Computed values

[DFT (r2SCAN)] trigonal CaSe₅Zn₄ [P3m1], (112̄0) face: surface formation energy = 0.33 J/m2
[DFT (r2SCAN)] In2Ga3As3S3 [P31m], temperature: 300: r2SCAN BTE lattice thermal conductivity along c at 300 K = 9.68 W m⁻¹ K⁻¹
[DFT (r2SCAN)] cubic CLa₃Pb [Pm3̄m], (1 1 0) face (remark: perhaps lowered by a distortion): surface formation energy = 0.83 J/m2
[the Bethe-Salpeter equation for an X-ray absorption spectrum (on r²SCAN's bands)] Dy3BiO3 [C2/m], element: O, site: O2 (remark: at one of O's 3 sites): BSE absorption cross-section at the first O K-edge peak = 1.44 Mb
[r²SCAN+U] monoclinic Cr₄O₉P₂ [P2₁/c]: formation enthalpy = -2.16 eV/atom
[Boltzmann equation in PET-MAD, on a structure that the potential relaxed and DFT didn't] tetragonal Ag₂SnTe₄Zn [I4̄], temperature: 300: κ_C/(κ_P + κ_C) at 300 K (phonon BTE, ML potential) = 4.15 %, fractional four-phonon scattering rate Γ_4/Γ_tot of heat-carrying phonons at 300 K from the Boltzmann transport equation (BTE) using an ML interatomic potential = 23.1 %, κ-weighted median phonon MFP (MLIP, BTE, 300 K) = 89.8 nm, lattice thermal conductivity κ_a at 300 K (Boltzmann transport, ML potential) = 1.84 W m⁻¹ K⁻¹, lattice thermal conductivity κ_b at 300 K from BTE calculations with an ML potential = 1.84 W m⁻¹ K⁻¹, c-axis κ_lat at 300 K from Boltzmann transport with a machine-learned force field = 1.87 W m⁻¹ K⁻¹
[DFT (r2SCAN)] orthorhombic Gd₇Ni₂Te₂ [Imm2] (remark: without scattering by electrons or spins; metallic, and in good metals electrons carry most of the heat; the lattice part leaves out scattering by electrons, so may be too high): lattice thermal conductivity along the a axis at 300 K from the Boltzmann transport equation with r2SCAN = 1.91 W m⁻¹ K⁻¹, κ_L along b at 300 K (r2SCAN, phonon BTE) = 1.39 W m⁻¹ K⁻¹, r2SCAN BTE lattice thermal conductivity along c at 300 K = 1.30 W m⁻¹ K⁻¹, average LTC at 300 K excluding isotope scattering, from r2SCAN Boltzmann transport calculations = 1.55 W m⁻¹ K⁻¹, max. principal κ_L (300 K, BTE, r2SCAN) = 1.91 W m⁻¹ K⁻¹
[the Bethe-Salpeter equation for an X-ray absorption spectrum (on r²SCAN's bands)] otavite (CdCO3) [R-3c]: BSE absorption cross-section at the first C K-edge peak = 8.80 Mb
[r²SCAN, from the optical spectrum] monoclinic Au₂InTe₃ [Cc]: free-carrier plasma energy = 2.87 eV
[r²SCAN+rVV10] TlSe-type STl: theoretical density = 7.59 g cm⁻³, E_hull (compound itself excluded from the hull) = 0 meV/atom, cohesive energy E_c = 3.02 eV/atom; vs measured: density = 7.62 g/cm³ (tetragonal)
[r²SCAN+rVV10] monoclinic F₅OSn₂ [C2/m]: formation enthalpy = -2.54 eV/atom
[r²SCAN+U] tetragonal FeO₆SbTi [P4₂nm]: modulus of rigidity (G) = 108 GPa, elastic modulus = 278 GPa